When gaseous Hf(NH2)(NMe2) (name: amido(dimethylamido)hafnium) is calculated with binary-encounter-Bethe (BEB) theory on Hartree-Fock orbitals with an ωB97M-V threshold (remark: not checked against measurements; Hartree-Fock's electronic state may differ from DFT's), the σ$_{max}$ (total electron-impact ionization) is 15.9 Å² and the position of the maximum in the electron ionisation cross-section is 67 eV. When gaseous CF2Cl2 (name: dichlorodifluoromethane) is calculated with binary-encounter-Bethe (BEB) theory on Hartree-Fock orbitals with an ωB97M-V threshold, the σ$_{max}$ (total electron-impact ionization) is 8.79 Å². We ran binary-encounter-Bethe (BEB) theory on Hartree-Fock orbitals with an ωB97M-V threshold on gaseous BF3(NH3) (name: amminetrifluoroboron) (remark: not checked against measurements; its ionization threshold is unsure) and found that its σ$_{max}$ (total electron-impact ionization) is 6.95 Å² and its position of the maximum in the electron ionisation cross-section is 112 eV. When gaseous RuF6 (name: ruthenium hexafluoride) is calculated with binary-encounter-Bethe (BEB) theory on Hartree-Fock orbitals with an ωB97M-V threshold (remark: not checked against measurements; its ionization threshold is unsure; Hartree-Fock's electronic state may differ from DFT's), the σ$_{max}$ (total electron-impact ionization) is 8.73 Å² and the position of the maximum in the electron ionisation cross-section is 131 eV. We ran binary-encounter-Bethe (BEB) theory on Hartree-Fock orbitals with an ωB97M-V threshold on gaseous AlBr3(OMe2) (name: tribromo(dimethyl ether)aluminium) (remark: not checked against measurements) and found that its σ$_{max}$ (total electron-impact ionization) is 20.9 Å² and its position of the maximum in the electron ionisation cross-section is 67 eV. We ran binary-encounter-Bethe (BEB) theory on Hartree-Fock orbitals with an ωB97M-V threshold on gaseous MoCp(CO) (name: carbonyl(cyclopentadienyl)molybdenum) (remark: not checked against measurements; Hartree-Fock's electronic state may differ from DFT's; a ground state's spin is unsure) and found that its σ$_{max}$ (total electron-impact ionization) is 19.4 Å² and its position of the maximum in the electron ionisation cross-section is 74 eV. When gaseous Al(iBu)2 (name: diisobutylaluminium) is calculated with binary-encounter-Bethe (BEB) theory on Hartree-Fock orbitals with an ωB97M-V threshold (remark: not checked against measurements), the σ$_{max}$ (total electron-impact ionization) is 25.0 Å² and the position of the maximum in the electron ionisation cross-section is 70 eV. We ran binary-encounter-Bethe (BEB) theory on Hartree-Fock orbitals with an ωB97M-V threshold on gaseous MoEtCl3 (name: trichloro(ethyl)molybdenum) (remark: not checked against measurements; Hartree-Fock's electronic state may differ from DFT's) and found that its σ$_{max}$ (total electron-impact ionization) is 18.6 Å² and its position of the maximum in the electron ionisation cross-section is 74 eV. When gaseous SiEt(NMe2)3 (name: tris(dimethylamino)(ethyl)silane) is calculated with binary-encounter-Bethe (BEB) theory on Hartree-Fock orbitals with an ωB97M-V threshold (remark: not checked against measurements), the σ$_{max}$ (total electron-impact ionization) is 31.5 Å² and the position of the maximum in the electron ionisation cross-section is 76 eV. We ran binary-encounter-Bethe (BEB) theory on Hartree-Fock orbitals with an ωB97M-V threshold on gaseous Mo(NtBu)2Me2 (name: bis(tert-butylimido)dimethylmolybdenum) (remark: not checked against measurements; Hartree-Fock's electronic state may differ from DFT's) and found that its σ$_{max}$ (total electron-impact ionization) is 35.2 Å² and its position of the maximum in the electron ionisation cross-section is 76 eV. We ran binary-encounter-Bethe (BEB) theory on Hartree-Fock orbitals with an ωB97M-V threshold on gaseous acac (name: the neutral radical of the acetylacetonato ligand) and found that its σ$_{max}$ (total electron-impact ionization) is 12.9 Å². When gaseous ZnClBr (name: bromochlorozinc) is calculated with binary-encounter-Bethe (BEB) theory on Hartree-Fock orbitals with an ωB97M-V threshold (remark: not checked against measurements), the σ$_{max}$ (total electron-impact ionization) is 9.63 Å² and the position of the maximum in the electron ionisation cross-section is 69 eV. When gaseous AlCl2(dmp) (name: dichloro(3-dimethylaminopropyl)aluminium) is calculated with binary-encounter-Bethe (BEB) theory on Hartree-Fock orbitals with an ωB97M-V threshold (remark: not checked against measurements), the σ$_{max}$ (total electron-impact ionization) is 23.3 Å² and the position of the maximum in the electron ionisation cross-section is 74 eV. We ran binary-encounter-Bethe (BEB) theory on Hartree-Fock orbitals with an ωB97M-V threshold on gaseous OEt (name: ethoxyl radical) (remark: a structure keeps a stray imaginary mode) and found that its σ$_{max}$ (total electron-impact ionization) is 6.53 Å². When gaseous WHCl2 (name: dichlorohydridotungsten) is calculated with binary-encounter-Bethe (BEB) theory on Hartree-Fock orbitals with an ωB97M-V threshold (remark: not checked against measurements; Hartree-Fock's electronic state may differ from DFT's), the σ$_{max}$ (total electron-impact ionization) is 11.2 Å² and the position of the maximum in the electron ionisation cross-section is 70 eV. We ran binary-encounter-Bethe (BEB) theory on Hartree-Fock orbitals with an ωB97M-V threshold on gaseous MoCl5(SH) (name: pentachloro(sulfanyl)molybdenum) (remark: not checked against measurements; Hartree-Fock's electronic state may differ from DFT's) and found that its σ$_{max}$ (total electron-impact ionization) is 22.3 Å² and its position of the maximum in the electron ionisation cross-section is 72 eV. We ran binary-encounter-Bethe (BEB) theory on Hartree-Fock orbitals with an ωB97M-V threshold on gaseous TaH2Cl2 (name: dichlorodihydridotantalum) (remark: not checked against measurements; Hartree-Fock's electronic state may differ from DFT's) and found that its σ$_{max}$ (total electron-impact ionization) is 11.2 Å² and its position of the maximum in the electron ionisation cross-section is 70 eV. When gaseous AgCl(NH3) (name: amminechlorosilver) is calculated with binary-encounter-Bethe (BEB) theory on Hartree-Fock orbitals with an ωB97M-V threshold (remark: not checked against measurements; Hartree-Fock's electronic state may differ from DFT's), the σ$_{max}$ (total electron-impact ionization) is 12.1 Å² and the position of the maximum in the electron ionisation cross-section is 74 eV. When gaseous RuClBr3 (name: tribromochlororuthenium) is calculated with binary-encounter-Bethe (BEB) theory on Hartree-Fock orbitals with an ωB97M-V threshold (remark: not checked against measurements; Hartree-Fock's electronic state may differ from DFT's), the σ$_{max}$ (total electron-impact ionization) is 18.6 Å² and the position of the maximum in the electron ionisation cross-section is 68 eV. We ran binary-encounter-Bethe (BEB) theory on Hartree-Fock orbitals with an ωB97M-V threshold on gaseous Rh(acac) (name: (acetylacetonato)rhodium) (remark: not checked against measurements; Hartree-Fock's electronic state may differ from DFT's; a ground state's spin is unsure; spin-contaminated) and found that its σ$_{max}$ (total electron-impact ionization) is 20.6 Å² and its position of the maximum in the electron ionisation cross-section is 80 eV. When gaseous AlCl2Br (name: bromodichloroaluminium) is calculated with binary-encounter-Bethe (BEB) theory on Hartree-Fock orbitals with an ωB97M-V threshold (remark: not checked against measurements), the σ$_{max}$ (total electron-impact ionization) is 12.1 Å² and the position of the maximum in the electron ionisation cross-section is 66 eV. We ran binary-encounter-Bethe (BEB) theory on Hartree-Fock orbitals with an ωB97M-V threshold on gaseous PdMe2 (name: dimethylpalladium) (remark: not checked against measurements; Hartree-Fock's electronic state may differ from DFT's) and found that its σ$_{max}$ (total electron-impact ionization) is 12.1 Å² and its position of the maximum in the electron ionisation cross-section is 76 eV. We ran binary-encounter-Bethe (BEB) theory on Hartree-Fock orbitals with an ωB97M-V threshold on gaseous Zr(OMe)3(SMe) (name: (methanethiolato)trimethoxozirconium) (remark: not checked against measurements; Hartree-Fock's electronic state may differ from DFT's) and found that its σ$_{max}$ (total electron-impact ionization) is 23.2 Å² and its position of the maximum in the electron ionisation cross-section is 78 eV. When gaseous SiH2(SiMe3) (name: dihydrido(trimethylsilyl)silicon) is calculated with binary-encounter-Bethe (BEB) theory on Hartree-Fock orbitals with an ωB97M-V threshold (remark: not checked against measurements), the σ$_{max}$ (total electron-impact ionization) is 16.4 Å² and the position of the maximum in the electron ionisation cross-section is 66 eV. When gaseous Sb(OEt)3 (name: triethoxoantimony) is calculated with binary-encounter-Bethe (BEB) theory on Hartree-Fock orbitals with an ωB97M-V threshold (remark: not checked against measurements), the σ$_{max}$ (total electron-impact ionization) is 23.7 Å² and the position of the maximum in the electron ionisation cross-section is 80 eV. When gaseous SOBr (name: bromooxosulfur) is calculated with binary-encounter-Bethe (BEB) theory on Hartree-Fock orbitals with an ωB97M-V threshold (remark: not checked against measurements), the σ$_{max}$ (total electron-impact ionization) is 7.87 Å² and the position of the maximum in the electron ionisation cross-section is 74 eV. When gaseous InH2F (name: fluorodihydridoindium) is calculated with binary-encounter-Bethe (BEB) theory on Hartree-Fock orbitals with an ωB97M-V threshold (remark: not checked against measurements), the σ$_{max}$ (total electron-impact ionization) is 5.48 Å² and the position of the maximum in the electron ionisation cross-section is 94 eV. When gaseous GaCl(NEt2) (name: chloro(diethylamido)gallium) is calculated with binary-encounter-Bethe (BEB) theory on Hartree-Fock orbitals with an ωB97M-V threshold (remark: not checked against measurements), the σ$_{max}$ (total electron-impact ionization) is 18.6 Å² and the position of the maximum in the electron ionisation cross-section is 75 eV. When gaseous SbH2(NCO) (name: dihydrido(isocyanato)antimony) is calculated with binary-encounter-Bethe (BEB) theory on Hartree-Fock orbitals with an ωB97M-V threshold (remark: not checked against measurements), the σ$_{max}$ (total electron-impact ionization) is 8.85 Å² and the position of the maximum in the electron ionisation cross-section is 74 eV. We ran binary-encounter-Bethe (BEB) theory on Hartree-Fock orbitals with an ωB97M-V threshold on gaseous MoCpH(CO)2 (name: dicarbonyl(cyclopentadienyl)hydridomolybdenum) (remark: not checked against measurements; Hartree-Fock's electronic state may differ from DFT's; a ground state's spin is unsure) and found that its σ$_{max}$ (total electron-impact ionization) is 21.5 Å² and its position of the maximum in the electron ionisation cross-section is 78 eV. We ran binary-encounter-Bethe (BEB) theory on Hartree-Fock orbitals with an ωB97M-V threshold on gaseous Ge(OH)(dmap) (name: (1-dimethylamino-2-propoxo)(hydroxo)germanium) (remark: not checked against measurements) and found that its σ$_{max}$ (total electron-impact ionization) is 21.0 Å² and its position of the maximum in the electron ionisation cross-section is 80 eV. We ran binary-encounter-Bethe (BEB) theory on Hartree-Fock orbitals with an ωB97M-V threshold on gaseous ZrClI (name: chloroiodozirconium) (remark: not checked against measurements; its ionization threshold is unsure; Hartree-Fock's electronic state may differ from DFT's) and found that its σ$_{max}$ (total electron-impact ionization) is 13.3 Å² and its position of the maximum in the electron ionisation cross-section is 58 eV.